hydroxylated monoclinic HfO2(-111) surface (2.3 terminal OH/nm², 2.3 bridging OH/nm²), Cl atom (bonded to Mo; one of 2 alike) of intact adsorbed MoOCl4, coverage = 0.76/nm2 / r²SCAN ΔSCF on r²SCAN+rVV10 geometries (remark: not checked against measurements; partly dissociated, with a bond stretched by over 18%; a bond of the surface opens) / initial-state part of the Cl 2p3/2 shift (relative to Cl bonded to Mo in gaseous MoOCl4): -1.04 eV
bare RuAl (110) substrate, Cl atom (bonded to Si) of intact adsorbed SiHCl3, coverage = 1.00/nm2 / r²SCAN ΔSCF on r²SCAN+rVV10 geometries (remark: not checked against measurements; at best metastable, as a reacted form is lower) / initial-state part of the Cl 2p3/2 shift (relative to Cl bonded to Si in gaseous SiHCl3, after adding the adsorbate-free surface's work function): 0.82 eV
Si0.5Ge0.5(100)(2×1) surface with one hydrogen atom bonded to each end of every dimer, Cl atom (in ClMoO2; bonded to Mo) of the adsorbed product of the step Si-H* + MoO2Cl2 → Si-MoO2Cl* + HCl, coverage = 0.82/nm2 / r²SCAN ΔSCF on r²SCAN+rVV10 geometries (remark: not checked against measurements; one random arrangement of the alloy; the product may have lower forms) / initial-state part of the Cl 2p3/2 shift (relative to Cl bonded to Mo in gaseous MoO2Cl2): -0.75 eV
clean α-Al2O3(0001) surface, Cl atom (bonded to Mo; one of 2 alike) of intact adsorbed MoOCl4, coverage = 0.73/nm2 / r²SCAN ΔSCF on r²SCAN+rVV10 geometries (remark: not checked against measurements; partly dissociated, with a bond stretched by over 18%; a bond of the surface opens) / initial-state part of the Cl 2p3/2 shift (relative to Cl bonded to Mo in gaseous MoOCl4): -0.40 eV
clean Ir(111), Cl atom (bonded to Si) of intact adsorbed SiCl4, coverage = 0.98/nm2 / r²SCAN ΔSCF on r²SCAN+rVV10 geometries (remark: not checked against measurements; at best metastable, as a reacted form is lower) / initial-state part of the Cl 2p3/2 shift (relative to Cl bonded to Si in gaseous SiCl4, after adding the adsorbate-free surface's work function): -0.12 eV
La2O3(0001) (hexagonal phase, clean surface), Cl atom (bonded to 3 La of the surface) of the adsorbed product of the step HfCl4 → HfCl3* + Cl*, coverage = 0.83/nm2 / r²SCAN ΔSCF on r²SCAN+rVV10 geometries (remark: not checked against measurements; the product may have lower forms) / initial-state part of the Cl 2p3/2 shift (relative to Cl bonded to Hf in gaseous HfCl4): -2.44 eV
bare TiN(100), Cl atom (bonded to Ta) of intact adsorbed TaCl5, coverage 0.86 per nm² / r²SCAN ΔSCF on r²SCAN+rVV10 geometries (remark: not checked against measurements) / initial-state part of the Cl 2p3/2 shift (relative to Cl bonded to Ta in gaseous TaCl5, 2.27 Å from its heavy neighbour, after adding the adsorbate-free surface's work function): -3.76 eV
bare Cu(111), Cl atom (bonded to Mo) of intact adsorbed MoCl5, coverage 1.14 per nm² / r²SCAN ΔSCF on r²SCAN+rVV10 geometries (remark: not checked against measurements) / initial-state part of the Cl 2p3/2 shift (relative to Cl bonded to H in gaseous HCl, after adding the adsorbate-free surface's work function): -1.40 eV
Si(100)(2×1) with 0.5 ML OH and 0.5 ML H paired on each dimer, with OH confined to one side of the row, Cl atom (in Cl2MoO2; bonded to Mo; accepting an H bond from O; one of 2 alike) of reacted MoO2Cl2 (inserted into a surface Si-Si bond), coverage = 0.85/nm2 / r²SCAN ΔSCF on r²SCAN+rVV10 geometries (remark: not checked against measurements; other products may be lower) / initial-state part of the Cl 2p3/2 shift (relative to Cl bonded to Mo in gaseous MoO2Cl2): -1.33 eV